Simulation summary

Calculations on Rh Σ5 (001) twist GB (fcc) with W (one impurity atom per 0.72 nm²) with r2SCAN (remark: not checked against measurements) yield a free-surface segregation energy from a substitutional site in bulk Rh (negative if bound) (solute at its most stable site on either fracture surface) of -0.41 eV.